HSE06 gives a (010)-oriented surface of ordered Cd0.8Zn0.2S in Imm2 (10.2 Å slab) a theoretical smallest direct gap of 2.694 eV. HSE06 gives the (010) surface of Al5P4Sb in Cm (4.0 Å film) a theoretical smallest direct gap of 2.857 eV. SCAN+rVV10 predicts that a (11-20)-oriented surface of MgPbSSe in P-6m2 (8.0 Å slab) has a theoretical smallest direct gap of 1.909 eV. HSE06 predicts that the (100) surface of Ba4SbTe2Cl in I4/mmm (10.3 Å film) has a theoretical smallest direct gap of 1.291 eV. HSE06 gives a (100)-oriented surface of ordered PdSe0.5S1.5 in P21 (11.5 Å slab) a theoretical smallest direct gap of 1.587 eV. HISS gives ZrSn2S4Se2 in C2/m a theoretical smallest direct gap of 2.105 eV. r2SCAN predicts that ordered In0.6Al0.4P0.8As0.2 in Imm2 has a theoretical smallest direct gap of 1.700 eV. MVS predicts that AgAuS2 in C2/m (remark: doubtful: the gap is so narrow that the bands may be crossed or inverted) has a theoretical smallest direct gap of 1.040 eV. HISS+SOC predicts that the (010) surface of CsBr3 in Pnma (6.5 Å film) has a theoretical smallest direct gap of 3.834 eV. HSEsol gives a (010)-oriented surface of BeCd2SeTe2 in Imm2 (8.5 Å slab) a theoretical smallest direct gap of 1.964 eV. LDA gives the (100) surface of Ge2Si in Cmc21 (11.8 Å film, hydrogen-capped) a theoretical smallest direct gap of 1.290 eV. HISS predicts that a (100) film of indium phosphide (InP) (ca. 14 Å thick, outermost phosphorus exchanged for antimony) has a theoretical smallest direct gap of 1.042 eV. HSE06 gives Ag2CdGeSeTe3 in Cm a theoretical smallest direct gap of 0.574 eV. HSE06 gives a (100)-oriented surface of ordered CdSn0.5Si0.5P2 in I-4 (5.8 Å slab) a theoretical smallest direct gap of 1.573 eV. HSE06 predicts that a (100)-oriented surface of Cs2MgI4 in I4/mmm (5.8 Å slab) has a theoretical smallest direct gap of 4.313 eV. r2SCAN gives a (11-20)-oriented surface of ordered Rb2Se0.5Te0.5 in R-3m (11.6 Å slab) a theoretical smallest direct gap of 2.032 eV. HSE12s predicts that the (110) surface of Cs2ThH2S4 in P-1 (6.5 Å film) has a theoretical smallest direct gap of 3.450 eV. HSE06 gives a sheet of Ge2O3 in R-3 (1 ML) a theoretical smallest direct gap of 5.117 eV. HSE06 gives Cs2Y2S3Te in P3m1 a theoretical smallest direct gap of 2.513 eV and a hole mass (harmonic mean over directions) of 0.475 m_e. HSE06 gives a (10-10)-oriented surface of LiRhSe2 in P-3m1 (9.8 Å slab) a theoretical smallest direct gap of 0.530 eV. HSEsol gives a sheet of ReSTe in P-1 (2-layer) a theoretical smallest direct gap of 1.580 eV. r2SCAN predicts that a (100)-oriented surface of AlBAs2 in P-4m2 (16.4 Å slab) has a theoretical smallest direct gap of 0.660 eV. HSE06 gives the (001) surface of SnGeO4 in Pmmm (9.8 Å film) a theoretical smallest direct gap of 2.666 eV. r²SCAN+SOC predicts that the (010) surface of AcCN2F in P21/m (6.2 Å film) has a theoretical smallest direct gap of 3.883 eV.